Formula	Space group	Method	Atomic volume [Å3/atom]
monoclinic Ag₂HgSiOSe₃	Cm, no. 8	SevenNet-0 (machine-learned potential)	24
triclinic In₂AlGa₃As₄Sb₂	P1, no. 1	r²SCAN	27